Simulation summary

| compound | symmetry | functional | ρ [g/cc] | ΔE vs. competing phases [meV per atom] | cohesive energy per atom [eV atom⁻¹] | density of states at the Fermi level [per eV per atom] |
|---|---|---|---|---|---|---|
| Hg2Ca | #191 | r²SCAN | 9.69 | -35 | 1.53 | 0.42 |